Simulation summary

We ran CHGNet 0.3.0+D3(BJ) (machine-learned potential) on a (010) slab of tantalum niobium oxide (TaNbO₅) (space group No. 11) (9.6 Å film) and found that its surface formation energy is 0.75 J m-2.
When a freestanding sheet of copper chromium telluride (CuCrTe₂) (space group No. 115) (3 layers) is calculated with rev-vdW-DF2, the electron work function is 4.74 eV.
We ran PBEsol on a neutral Te vacancy (next to 4 Bi and 2 Sb) in a sheet of Bi3SbSe3Te3 (20-atom cell) (remark: doubtful) and found that its cell spin magnetic moment is 0.216 μ_B and its largest local magnetic moment (spin contribution) is 0.034 μ_B.
When the (10-10) surface of Ga3PAs2 (space group P63mc) (6.8 Å film) is calculated with PBEsol, the ionization potential (IP) is 5.00 eV.
When a (112̄0) slab of trigonal BaSi₂ (10.2 Å film) is calculated with PBEsol (remark: doubtful: it includes the strain energy of another functional's geometry), the surface formation energy is 0.64 J m-2.
We ran PET-OMat-S (machine-learned potential) on a neutral vacant indium site (Va_In) in Pt-In-Pb compound Pt₅InPb (space group No. 123) (28-atom cell, from the pure elements) and found that its E_f is 2.30 eV.
When antimony at the germanium position (Sb_Ge) in tin germanide (SnGe) (space group No. 186) (1 in 18) is calculated with PBEsol (remark: doubtful), the substitution energy E_sub is 0.39 eV.
We ran PBE on molybdenum phosphide (MoP₄) (space group No. 15) and found that its V/N is 16.4 Å³/atom.
We ran optB88-vdW on the (010) surface of orthorhombic PtSi (space group Pnma) (7.2 Å film) (remark: doubtful: it includes the strain energy of another functional's geometry) and found that its surface formation energy is 1.62 J m-2.
When TiAg₂KCsTe₄ (space group No. 28) is calculated with SCAN (remark: doubtful: it includes the strain energy of another functional's geometry), the enthalpy of formation is -0.80 eV/atom.
We ran r2SCAN on rhodium at the iridium position (Rh_Ir) in iridium antimonide (IrSb₃) (space group No. 204) (1 in 8) and found that its a is 9.326 Å, its mean dopant-site bond length (CN = 6) is 2.627 Å and its ΔV/V (per-atom volumes) is -0.064 %.
We ran rVV10 on ZrHf₂S₂Se₄ (space group No. 8) (remark: without LO-TO splitting) and found that its highest optical phonon frequency at Γ is 285 1/cm.